When the etch step (*O)2SiF2 + HF(g) + H2O(g) → (*O)SiF3 + *OH + H2O(g) (HF breaking the Si-O back bond, with H2O as the proton's relay; once the site has reacted with 1 HF) on hydroxylated low-cristobalite SiO₂(101) with 4.9 non-geminal silanols per nm² (lateral cell area of 1.63 nm²) is calculated with RPBE//r²SCAN+rVV10 (remark: r2SCAN+rVV10 missed its lab check on barriers; the saddle may be that of another motion), the intrinsic activation energy (relative to the adsorbed reactant) is 1.27 eV, the transition state energy with respect to the separated reactants is 0.57 eV and the backward barrier from the adsorbed product state is 0.92 eV.